According to r2SCAN+U+rVV10, orthorhombic NiFe2Cl6 (Pnnm) has a maximum local moment m_max of 3.60 Bohr magnetons, a net magnetization of 0.00 T and an E(lowest non-FM order) − E(FM) of -33 meV per magnetic atom.
According to r2SCAN+U+rVV10, orthorhombic Bi2NiO5 (Pna21) has a maximum local moment m_max of 1.65 Bohr magnetons, a net magnetization of 0.00 T and an E(lowest non-FM order) − E(FM) of -41 meV per magnetic atom.
At the r2SCAN+U level, Cr2VO5 (P2/c) shows a maximum local moment m_max of 2.40 Bohr magnetons, a net magnetization of 0.00 T and an E(lowest non-FM order) − E(FM) of -4 meV per magnetic atom.
According to r2SCAN, tetragonal WFe7C (I-4m2) has a maximum local moment m_max of 3.10 Bohr magnetons, a net magnetization of 1.79 T, an unsigned degree of spin polarisation at E_F of 41 % and an E(lowest non-FM order) − E(FM) of 83 meV per magnetic atom.
According to HSE06, BaLaTc2O5N (P4/mmm) has a maximum local moment m_max of 1.37 Bohr magnetons and a net magnetization of 0.00 T.
At the r2SCAN level, Fe7CoRh6 (R-3) shows a maximum local moment m_max of 3.37 Bohr magnetons, a net magnetization of 1.96 T, an unsigned degree of spin polarisation at E_F of 79 % and an E(lowest non-FM order) − E(FM) of 90 meV per magnetic atom.
At the r2SCAN level, FeBe2Si (Fm-3m) shows a maximum local moment m_max of 1.59 Bohr magnetons, a net magnetization of 0.00 T, an unsigned degree of spin polarisation at E_F of 0.00 % and an E(lowest non-FM order) − E(FM) of -127.8 meV per magnetic atom.
According to r2SCAN, trigonal Fe2VS4 (P-3m1) has a maximum local moment m_max of 3.31 Bohr magnetons, a net magnetization of 0.00 T and an unsigned degree of spin polarisation at E_F of 0.00 %.
According to r2SCAN+rVV10, NiSi2S5 (Pnma) has a maximum local moment m_max of 1.41 Bohr magnetons, a net magnetization of 0.00 T and an E(lowest non-FM order) − E(FM) of -7 meV per magnetic atom.
At the r2SCAN level, tetragonal VMnH4 (I41/amd) shows a maximum local moment m_max of 3.26 Bohr magnetons, a net magnetization of 0.00 T, an unsigned degree of spin polarisation at E_F of 0.00 % and an E(lowest non-FM order) − E(FM) of -38 meV per magnetic atom.
At the r2SCAN level, monoclinic Sr2La2Mn3AlSi4B12 (C2) shows a maximum local moment m_max of 3.58 Bohr magnetons, a net magnetization of 0.00 T, an unsigned degree of spin polarisation at E_F of 0.00 % and an E(lowest non-FM order) − E(FM) of -102.9 meV per magnetic atom.
At the HSE06 level, monoclinic Mn4Fe6O15 (C2/c) shows a maximum local moment m_max of 3.92 Bohr magnetons, a net magnetization of 0.00 T and an E(lowest non-FM order) − E(FM) of -169 meV per magnetic atom.
At the r2SCAN+U level, monoclinic SrCoO2F (P21) shows a maximum local moment m_max of 2.68 Bohr magnetons, a net magnetization of 0.00 T and an E(lowest non-FM order) − E(FM) of -126 meV per magnetic atom.
According to r2SCAN, trigonal LaV2Cu2 (P3m1) has a maximum local moment m_max of 1.75 Bohr magnetons, a net magnetization of 0.00 T and an unsigned degree of spin polarisation at E_F of 0.00 %.
At the r2SCAN+U level, Cr2GeO6 (P42/mnm) shows a maximum local moment m_max of 1.87 Bohr magnetons, a net magnetization of 0.55 T, an unsigned degree of spin polarisation at E_F of 100 % and an E(lowest non-FM order) − E(FM) of 33 meV per magnetic atom.
At the r2SCAN+U+rVV10 level, orthorhombic SnMo2O6 (Pmn21) (remark: the magnetic order is undecided) shows a maximum local moment m_max of 1.27 Bohr magnetons, a net magnetization of 0.44 T, an unsigned degree of spin polarisation at E_F of 100 % and an E(lowest non-FM order) − E(FM) of 0.0 meV per magnetic atom.